According to LAK on r2SCAN geometries, α-Ga₂O₃ (R-3c) with Si at 3.12% of the Ga positions and a dopant density of 1.3 × 10²¹ /cm³ (periodic array of neutral dopants, at the undoped r2SCAN lattice, no spin-orbit coupling) (remark: not checked against measurements) has an EF − E_CBM of the pure host at equal electron concentration with a homogeneous compensating background charge of 1.261 eV.
According to HSE06 at r2SCAN's lattice, the Hᵢ–Nb_Zr complex in m-zirconia (charge +1, C1 symmetry, local vibrational mode: the 2nd highest of 2, a bend or wag of H across its bond to O) has a harmonic frequency of 980 cm^-1.